When AlSb (F-43m) with Sn on 3.12% of the Al sites (5.4×10²⁰ cm⁻³) (periodic array of neutral dopants, at the undoped r2SCAN+rVV10 lattice, no spin-orbit coupling) is calculated with r2SCAN (remark: not checked against measurements; its carriers are neither clearly free nor bound), the L-valley offset from the conduction band edge in the undoped material is 0.229 eV and the energy separation of the Γ valley from the lowest conduction band minimum in the undoped crystal is 0.626 eV.
When GaP:C (F-43m, [C] = 1.5×10²¹ cm⁻³, 6.25% of the P sublattice) (periodically repeated neutral dopants, lattice constants fixed at the undoped r2SCAN values, no SOC) is calculated with LAK on r²SCAN geometries (remark: not checked against measurements), the L-valley offset from the conduction band edge in the undoped material is 0.234 eV, the dopant-induced change in the L-valley offset from the conduction band edge is -0.066 eV and the energy separation of the Γ valley from the lowest conduction band minimum in the undoped crystal is 0.657 eV.
When GaSb:C (F-43m, [C] = 1.1×10²¹ cm⁻³, 6.25% of the Ga sublattice) (non-SOC calculation, ordered array of charge-neutral dopants, undoped r2SCAN+rVV10 cell parameters) is calculated with LAK on r²SCAN geometries (remark: not checked against measurements; its carriers are neither clearly free nor bound), the L-valley offset from the conduction band edge in the undoped material is 0.132 eV and the energy separation of the Δ valley at 0.81 ΓX from the conduction band edge in the undoped material is 0.467 eV.
We ran r2SCAN on GaSb:S (F-43m, [S] = 1.1×10²¹ cm⁻³, 6.25% of the Sb sublattice) (non-SOC calculation, ordered array of charge-neutral dopants, undoped r2SCAN+rVV10 cell parameters) (remark: not checked against measurements) and found that its L-valley offset from the conduction band edge in the undoped material is 0.195 eV, its dopant-induced change in the L-valley offset from the conduction band edge is 0.304 eV, its energy separation of the Δ valley at 0.81 ΓX from the conduction band edge in the undoped material is 0.559 eV and its doping-induced shift of the conduction band valley at 0.81 of the way from Γ to X relative to the band edge is 0.314 eV.
When GaP:Mg (F-43m, [Mg] = 1.5×10²¹ cm⁻³, 6.25% of the Ga sublattice) (periodically repeated neutral dopants, lattice constants fixed at the undoped r2SCAN values, no SOC) is calculated with HSE06 on r²SCAN geometries (remark: not checked against measurements), the L-valley offset from the conduction band edge in the undoped material is 0.238 eV, the dopant-induced change in the L-valley offset from the conduction band edge is -0.010 eV, the energy separation of the Γ valley from the lowest conduction band minimum in the undoped crystal is 0.505 eV and the doping-induced shift of the Γ valley relative to the conduction band edge is 0.043 eV.
When SiGe (F-43m) with Mn on 6.25% of the Ge sites (1.5×10²¹ cm⁻³) (ordered alloy, periodic array of neutral dopants, at the undoped r2SCAN lattice, no spin-orbit coupling) is calculated with LAK on r²SCAN geometries (remark: not checked against measurements; its carriers are neither clearly free nor bound), the L-valley offset from the conduction band edge in the undoped material is 0.451 eV.
We ran HSE06 on r²SCAN geometries on GaP:Ge (F-43m, [Ge] = 1.5×10²¹ cm⁻³, 6.25% of the P sublattice) (periodically repeated neutral dopants, lattice constants fixed at the undoped r2SCAN values, no SOC) (remark: not checked against measurements) and found that its L-valley offset from the conduction band edge in the undoped material is 0.238 eV, its dopant-induced change in the L-valley offset from the conduction band edge is 0.018 eV, its energy separation of the Γ valley from the lowest conduction band minimum in the undoped crystal is 0.505 eV and its doping-induced shift of the Γ valley relative to the conduction band edge is 0.091 eV.
When selenium-doped AlSb (F-43m) with a dopant concentration of 5.4×10²⁰ atoms/cm³ (3.12% of the antimony replaced) (non-SOC calculation, ordered array of charge-neutral dopants, undoped r2SCAN+rVV10 cell parameters) is calculated with TASK on r²SCAN geometries (remark: not checked against measurements; its carriers are neither clearly free nor bound), the L-valley offset from the conduction band edge in the undoped material is 0.373 eV and the energy separation of the Γ valley from the lowest conduction band minimum in the undoped crystal is 0.956 eV.